Computed values

Ni on Si's site near the interface of pseudomorphic Si0.75Ge0.25 on Si(001), 2.1 Å into the Si0.75Ge0.25 from interface 1, at a site bonded to 4 Si; DFT-HSE06 (remark: one site in one model; shallow levels aren't counted); stable charge with the Fermi level at the VBM of Si0.75Ge0.25: 0.00 e; stable charge with the Fermi level at the CBM of Si0.75Ge0.25: -2 e